First-principles data

Q: What does r2SCAN meta-GGA give for orthorhombic YNiPb [No. 62]?
A: The energy of formation is -0.50 eV per atom.

Q: What does r2SCAN+rVV10 give for tetragonal TiGaAl₂ [No. 139]?
A: The net moment is 0.00 μB per atom.

Q: What does DFT (PBEsol) give for Zr₂CS MAX phase?
A: The phonon-limited resistivity at 300 K along the best direction is 11.23 μΩ cm, the ratio of the highest to the lowest resistivity by direction is 1.77, the phonon-limited resistivity at 77 K by Ziman's formula is 1.02 μΩ cm, the rise of the phonon-limited resistivity with temperature at 300 K is 0.44 % per K, the Drude lifetime of the electrons at 300 K is 33.4 fs and the plasma energy in PBEsol is 3.34 eV.

Task: estimate the DFT (PBE) result for trigonal Li₂CaC₆P [No. 156].
Answer: density 2.10 g/cm³, energy above competing phases 32 meV/atom, cohesive energy 5.87 eV/atom and states at Fermi level 0.17 per eV per atom

Task: estimate the Boltzmann equation in PET-MAD, on a structure that the potential relaxed and DFT didn't result for rhombohedral NaLuS₂ [No. 166] (temperature: 300).
Answer: share of the lattice thermal conductivity that is tunnelling between modes at 300 K by the Boltzmann equation in a learned potential 2 %, share of the heat-carrying phonons' scattering that is by four-phonon collisions at 300 K by the Boltzmann equation in a learned potential 9 % and free path beyond which half of the heat is carried at 300 K by the Boltzmann equation in a learned potential 22.2 nm

Task: estimate the r2SCAN meta-GGA result for tetragonal KLiCdS₂ [No. 119] (remark: without LO-TO splitting).
Answer: top optical phonon 345 cm⁻¹

Task: estimate the HSE06 hybrid DFT result for orthorhombic Cs₂RuONI₅ [No. 62].
Answer: calculated least direct gap 2.25 eV

Q: What does r2SCAN meta-GGA give for tetragonal ordered Mg₀.₇₅Zn₀.₂₅O [No. 139]?
A: The volume is 9.4 Å³ per atom.

Q: What does r2SCAN meta-GGA give for tetragonal Ni₂Pd₂Be₃Al [No. 123]?
A: The calculated band gap is 0.00 eV.

Q: What does r2SCAN meta-GGA give for NaLaTe2 [P-421m]?
A: The energy of formation is -1.57 eV per atom.

Task: estimate the r2SCAN with independent particles and HSE06's gap, at long wavelengths result for KAgMg2F6 [P4/mmm].
Answer: long-wave birefringence by independent particles 0.002 and long-wave refractive index by independent particles 1.48

Q: What does DFT (PBEsol) give for tetragonal SrIr₂As₂ [No. 139]?
A: The volume is 19.6 Å³ per atom.

Q: What does DD-r2SCANH give for TiPN3 [Cc]?
A: The calculated band gap is 2.97 eV.

Q: What does r2SCAN meta-GGA give for trigonal LiLuMgN₂ [No. 156]?
A: The energy of formation is -1.25 eV per atom.

Q: What does r2SCAN meta-GGA give for tetragonal LuB₄ [No. 127]?
A: The calculated band gap is 0.00 eV.

Q: What does r2SCAN meta-GGA give for trigonal Rb₂LiAlF₆ [No. 164]?
A: The energy of formation is -3.44 eV per atom.